Compound & Space group & System & Functional & Remark & Result \\
\hline
diamond cubic elemental silicon & - & substitutional aluminum atom, most stable configuration of each charge state & DD-r²SCAN & - & triply degenerate eigenvalue of the elastic dipole tensor (q = -1, E$_{F}$ = E$_{v}$, > 0 for dilatation of the crystal) 3.3 eV \\
3C-carborundum & F$\bar{4}$3m & titanium substitutional on silicon, most stable configuration of each charge state & DFT-r2SCAN & not checked against measurements & principal value of the isotropic elastic dipole tensor, P, for q = 0 (positive = expansive) 7.5 eV \\